Simulation summary

At the HSE06 level, cubic AlB3N4 [#215] shows a calculated Eg (direct) of 4.95 eV.
At the r2SCAN level, orthorhombic Mg2NbN3 [#67] shows a calculated Eg (direct) of 1.93 eV.
According to HSE06, tetragonal Zn2SeS [#112] has a calculated Eg (direct) of 2.85 eV.
At the HSE06 level, monoclinic Cs6LiTl5Sn7 [#8] shows a calculated Eg (direct) of 1.25 eV and a calculated SOC-corrected band gap of 1.09 eV.
At the r²SCANh level, orthorhombic Ba3NbBi3O [#62] shows a calculated Eg (direct) of 1.31 eV, a density ρ of 6.22 g/cm^3 and a decomposition energy (negative if stable) of 54 meV/atom.
According to r²SCAN+rVV10, rhombohedral Ga2Te [#166] has a calculated Eg (direct) of 1.23 eV.
According to r²SCANh, Sr2MnO3 [Pca21] has a calculated Eg (direct) of 2.64 eV, a density ρ of 4.90 g/cm^3 and a decomposition energy (negative if stable) of 44 meV/atom.
At the HSE06 level, tetragonal Cu2MnCl4 [#121] shows a calculated Eg (direct) of 3.14 eV, a density ρ of 3.22 g/cm^3 and a decomposition energy (negative if stable) of 22 meV/atom.
At the r²SCAN+rVV10 level, La2Pd2S5 [Cmcm] shows a calculated Eg (direct) of 0.98 eV.
At the r2SCAN level, orthorhombic YScTiO5 [#55] shows a calculated Eg (direct) of 3.87 eV.
As measured, Zn2In2S5 (R3m) has a band gap of 2.5 eV (IIIa, 300 K, direct, E perpendicular to c, reflection) and a band gap of 2.62 eV (IIIa, 300 K, direct, E perpendicular to c, reflection). According to HSE06, rhombohedral Zn2In2S5 [#160] has a calculated Eg (direct) of 0.81 eV and a calculated SOC-corrected band gap of 0.78 eV.
According to HSE06, beta-strontium carbodiimide [#166] has a calculated Eg (direct) of 5.36 eV.